DFT results

ordered Sr0.5Ca0.5O (#123), m/n superlattice, m = 3, n = 3 / DFT (PBEsol) / atomic volume: 15 A^3/atom
NiAgIn4 (P4/mmm) / DFT (LDA) / formation energy from the elements: -0.1 eV per atom
AgCa5 (#123) / DFT (r2SCAN) / a-axis lattice constant: 3.810 angstrom / unit-cell edge length c: 15.19 angstrom / calculated density: 2.321 g/cm^3 / avg. NN distance rNN: 3.514 angstrom / mean interatomic distance between silver and its 8 nearest neighbouring atoms: 3.217 angstrom
ordered Mg0.75Zn0.25Se0.75Te0.25 (#6), using the Cd3ZnSe3Te cell parameters / DFT (PBEsol) (remark: without LO-TO splitting) / maximum zone-center phonon frequency (no LO-TO splitting): 277 cm^-1